Simulation summary

[r²SCAN+rVV10] ordered Cd₀.₅Hg₀.₂₅Zn₀.₂₅Te in P4̄2m, No. 111: calculated largest energy gap near the Fermi level = 0.782 eV, calculated highest occupied to lowest unoccupied eigenvalue gap = 0.782 eV
[HSE06] ordered In₀.₈₇₅Ga₀.₁₂₅P in Fmm2, No. 42, substitutional tin on the indium site (site 1 of 3), 1 in 14: calculated largest energy gap near the Fermi level = 1.158 eV, calculated highest occupied to lowest unoccupied eigenvalue gap = 0.000 eV